Computed values

VSb3S8 [R-3m], fixed VSb3Se8 cell by vdW-DF -> DOS near EF (about ±0.4 eV) 0.376 states/eV per atom, near-EF spin polarization 3.20 %, maximum local spin moment 1.456 μB